DFT results

Hf in CHA-type silica with 0 Ge by the DFT code (rVV10) -> binding of H2O 87.2 kJ/mol, density 1.75 g/cm³, largest sphere that passes 3.5 Å